Crystal  Space group  Case  Theory  Remark  Result
Ca2 Cd1 Ga6 Li1  P4̄m2, tetragonal  1/1 superlattice  HISS  -  calculated bandgap energy 0.00 eV
NbFeNi2  P4/mmm  -  RPA@PBEsol  doubtful: it includes the strain energy of another functional's geometry  formation energy -0.10 eV atom⁻¹
Ge2 O8 Sn1 Zr1  Cmmm, orthorhombic  2/2 superlattice  MACE-MPA-0 (machine-learned potential)  -  V/N 11.3 Å³ per atom
Ag1 Ba2 Cu1 Sb2  P6̄m2, hexagonal  1/1 superlattice  PBEsol+D3(BJ)  -  Voigt–Reuss–Hill shear modulus 34.83 GPa; Young's modulus (Voigt–Reuss–Hill average) 85.93 GPa; Γ-point frequency of the computational cell's topmost phonon branch 190.7 cm-1; VRH Poisson's ratio 0.234; longitudinal wave velocity of the polycrystalline aggregate 3.843 km s⁻¹; transverse elastic wave velocity in the polycrystal 2.265 km s⁻¹